Task: estimate the GGA-PBEsol result for LuGe2TaO6 (P4/mmm, #123).
Answer: formation energy -1.9 eV/atom

Task: estimate the PET-OMat-S (machine-learned potential) result for Zr3CN2 (P-3m1) (+1.5% biaxial strain in the (11-20) plane).
Answer: volume 13 Å³/atom